Ag2GeTeS2 (Cc); r2SCAN+rVV10; calculated VBM–CBM gap 0.62 eV
Ba7MgW8O32 (P1), (210) surface; DFT-r2SCAN; γ_surf 0.50 J/m^2